Formula & Symmetry & Case & Method & Result \\
\hline
tetragonal Ge$_5$Si & I-4m2, #119 & (1 0 0) surface, H-terminated 6.1 Å slab & GGA-PBE & computed energy band gap 1.27 eV \\
ZrTiHf4S12 & - & sheet & r²SCAN & ionization energy 6.54 eV \\
rhombohedral TaHfVSe$_6$ & R3, #146 & sheet, 1L nanosheet & PBE+D3(BJ) & WF 5.06 eV \\
rhombohedral GaIn$_2$Sc$_2$N$_5$ & R3m, #160 & O$_\text{N}$ (next to 3 In and 3 Sc), on 1 of 20 sublattice sites & GGA-PBEsol & ΔE$_{sub}$ -2.56 eV \\
AlB2P2As & P3m1 & (11-20) surface, 8.7 Å film & PET-OMAD-S (machine-learned potential) & surface energy γ 1.02 J/m² \\
SnPbGe2 & Pmn21 & (100) surface, 6.6 Å film & LDA & DOS near E$_F$ (about ±0.2 eV) 0.389 states/eV per atom \\
tetragonal NaHF$_2$ & I4/mcm, #140 & neutral V$_\text{Na}$, supercell size: 32 atoms & r²SCAN & average outward movement of the atoms coordinating the defect site 0.110 angstrom; maximum host-atom displacement Δr$_{max}$ 0.265 angstrom \\
trigonal Hg$_3$Cd$_3$S$_2$Se$_4$ & P3m1, #156 & - & PBE0 & computed largest spacing between adjacent energy levels near the Fermi level 1.146 eV; computed E$_{LUMO}$ − E$_{HOMO}$ 1.146 eV \\